Calculated properties

## Li2Ni2PdO6 (C2/m)
r²SCAN+U shifted to the HSE06 gap results
calculated offset of the absorption onset above the band gap: 0.10 eV
threshold energy for direct absorption of 10 per micrometer: 3.41 eV
direct optical absorption coefficient α at λ = 589 nm: 0.00 per μm
ideal solar cell efficiency for a 0.5 μm thick absorber with direct absorption only: 14.3 %

## RbCoMnCl6 (P1)
r²SCAN+U+rVV10 shifted to the HSE06 gap results
calculated offset of the absorption onset above the band gap: 0.34 eV
threshold energy for direct absorption of 10 per micrometer: 2.20 eV
direct optical absorption coefficient α at λ = 589 nm: 0.020 per μm
ideal solar cell efficiency for a 0.5 μm thick absorber with direct absorption only: 18.3 %

## NaGdO2 (I41/amd)
r2SCAN results
conduction-band density-of-states effective mass: 0.45 m_e
effective density of states at the conduction band edge at 300 K: 7.6e+18 cm^-3
gap to the next-higher conduction band in the same spin channel: 0.18 eV
hole effective mass: 1.4 m_e
DOS effective mass m*_DOS (holes): 8.1 m_e
VB effective density of states at 300 K: 5.8e+20 cm^-3

## Tl3NpCl6 (P2_1/c)
r²SCAN+rVV10 shifted to the HSE06 gap results
refractive index (589 nm, 12° from c): 1.92
refractive index at 589 nm in a direction 18° from the a axis: 1.94
n_b(589 nm): 1.99

## In4GaS6 (Cc)
r²SCAN+rVV10 results
plasma frequency ω_p: 1.72 eV
Fermi-surface rms average of v_F: 4.50 ×10⁵ m/s
resistivity–mean free path product (ρλ): 75.1 ×10⁻¹⁶ Ω m²
ω_p,min: 0.30 eV
ω_p,max: 2.52 eV
ρ_0λ along the best axis: 34.8 ×10⁻¹⁶ Ω m²

## AlB2-type DyGa2
r2SCAN results
heat of formation: -0.77 eV per atom

## AuSn4SeS2 (P2/m)
r2SCAN results
wavelength of the reflectance dip: 520 nm
dip reflectance: 56 %

## La2Pd3Ga2 (Cmcm)
r2SCAN results
La-5d N(E_F) per eV per La atom: 0.84
La-4f N(E_F) per eV per La atom: 0.082
Pd-4d N(E_F) per eV per Pd atom: 0.16
Ga-4s N(E_F) per eV per Ga atom: 0.034
Ga-4p N(E_F) per eV per Ga atom: 0.48